Ti4TaNb2Al9 [Pmmm, #47], (010) biaxial strain, ε = +3% by DFT-LDA => density of states within about 0.4 eV of the Fermi level 0.652 states/eV per atom, energy relative to the unstrained cell 23.29 meV/atom, mean in-plane stress, positive in tension 7.805 GPa
HfZrV2O8 [Pm, #6] by GGA-PBEsol => density of states within about 0.4 eV of the Fermi level 0.227 states/eV per atom, spin polarisation near the Fermi level 76.45 %, largest spin moment on one atom 1.013 μB
Nb8Ni2SnSi [P422, #89], (110) biaxial strain, ε = +2.25% by GGA-PBE => density of states within about 0.4 eV of the Fermi level 0.941 states/eV per atom
AlB5Sb6 [P-6m2, #187] by r2SCAN+rVV10 (remark: doubtful) => density of states within about 0.4 eV of the Fermi level 0.238 states/eV per atom
TaVSi4 [P2, #3], +3% equibiaxial strain in (001), other strain components zero by r2SCAN meta-GGA => density of states within about 0.4 eV of the Fermi level 0.385 states/eV per atom
Co3Ni2Si10 [C2/m, #12] by GGA-PBE => density of states within about 0.4 eV of the Fermi level 0.213 states/eV per atom
Hf2ZrNbO8 [C222, #21] by LAK => density of states within about 0.4 eV of the Fermi level 0.462 states/eV per atom
Nb5As6 [P63/mcm, #193] by LAK => density of states within about 0.4 eV of the Fermi level 0.529 states/eV per atom
Hf4Ir7Co [C2/m] by GGA-PBEsol => density of states within about 0.4 eV of the Fermi level 0.995 states/eV per atom
Ta2V3Si [P63/mmc, #194], +4.5% equibiaxial strain in (0001), other strain components zero by GGA-PBE => density of states within about 0.4 eV of the Fermi level 1.151 states/eV per atom, energy relative to the unstrained cell 67.40 meV/atom, mean in-plane stress, positive in tension 14.53 GPa
HfTiRu2O8 [P2/m, #10], uniaxially strained by +1.2% along [100] by r2SCAN meta-GGA (remark: doubtful: the average over energy may be far from the value at the Fermi level itself, and can even change the other way) => density of states within about 0.4 eV of the Fermi level 0.627 states/eV per atom
MnFe2Ni9 [P-3m1, #164], (0001) biaxial strain, ε = +4.5% by RPBE => density of states within about 0.4 eV of the Fermi level 0.828 states/eV per atom, spin polarisation near the Fermi level -49.87 %, largest spin moment on one atom 3.570 μB
Ag9CuIn2Sn4 [Cm, #8], uniaxially strained by +3% along [100] by GGA-PBEsol => density of states within about 0.4 eV of the Fermi level 0.289 states/eV per atom, energy relative to the unstrained cell 2.662 meV/atom, uniaxial stress, positive in tension 1.272 GPa
Zr4CoNi3Si4 [Pm, #6], constrained to the Ti4CoNi3Si4 lattice by MS2 => density of states within about 0.4 eV of the Fermi level 0.444 states/eV per atom
Pd2TeSe3 [Pc], -3% biaxial strain in the (001) plane by optB86b-vdW => density of states within about 0.4 eV of the Fermi level 0.506 states/eV per atom
Hf2Ni3Si4 [Cmce] by LAK => density of states within about 0.4 eV of the Fermi level 0.357 states/eV per atom